Computed values

rev-vdW-DF2 run on WReTe₄ (P6̄m2, #187) finished: V/N = 25.7 Å3/atom
PBE+D3(BJ) run on ZnZrI₆ (R3, #146), sheared by +3% between the [112̄0] and [11̄00] axes finished: hole eff. mass (directional harmonic avg.) = 0.692 m₀, strain-induced change in total energy = 0.881 meV atom⁻¹, shear component of the stress tensor = 0.257 GPa
DFT (PBE) run on Pb3HfSn2O9 (Cmmm) finished: lattice constant a = 5.837 Å, cell length b = 17.54 Å, length of lattice vector c = 4.147 Å, mass density = 9.240 g/cm^3, nearest-neighbor distance averaged over all atoms = 2.202 Å
PET-OMAD-S (machine-learned potential) run on HfWO₅ (Pmn2₁, #31), under uniaxial strain of -1.5% in the [001] direction finished: strain-induced change in total energy = 1.990 meV atom⁻¹, uniaxial stress σ (positive in tension) = -2.985 GPa
DFT (PBEsol) run on ZnHgS₂ (P4̄m2, #115), under uniaxial strain of -0.75% in the [100] direction finished: strain-induced change in total energy = 0.290 meV atom⁻¹, uniaxial stress σ (positive in tension) = -0.466 GPa
rev-vdW-DF2 run on CuAsH₄ (Cmmm, #65) finished: mass density = 4.398 g/cm^3, nearest-neighbor distance averaged over all atoms = 1.833 Å, lattice constant a = 6.029 Å, cell length b = 6.062 Å, length of lattice vector c = 2.944 Å, average distance from the As site to its 2 nearest neighbors = 1.893 Å
DFT (PBE) run on SiTiN2 (R-3m) finished: mass density = 4.976 g/cm^3, nearest-neighbor distance averaged over all atoms = 1.990 Å, lattice constant a = 2.779 Å, length of lattice vector c = 15.56 Å, average distance from the Si site to its 6 nearest neighbors = 1.907 Å
PET-OMat-S (machine-learned potential) run on anatase titanium(IV) oxide (I4₁/amd, #141) finished: softest optical mode frequency at q = 0 (negative if unstable) = 98.84 cm⁻¹